First-principles data

1. Co<sub>3</sub>Ni<sub>2</sub>Si<sub>10</sub> (R-3m, no. 166): PET-OMat-S (machine-learned potential) volume 13 Å³ per atom
2. BaCd<sub>2</sub>P<sub>2</sub> (P-3m1, no. 164): DFT-PBE G<sub>Hill</sub> 32.17 GPa, E<sub>Hill</sub> 79.81 GPa, elastic stiffness constant C<sub>11</sub> 99.58 GPa, elastic stiffness constant C<sub>12</sub> 27.83 GPa, elastic stiffness constant C<sub>13</sub> 29.16 GPa
3. Co<sub>3</sub>Pt<sub>2</sub>Pd (P4/mmm, no. 123), -0.8% [110] uniaxial strain: SevenNet-l3i5 (machine-learned potential) volume 14 Å³ per atom
4. Bi<sub>2</sub>SbAsSe<sub>3</sub>Te<sub>3</sub>, two-dimensional structure: r2SCAN+SOC computed direct gap E<sub>g</sub>,dir 0.783 eV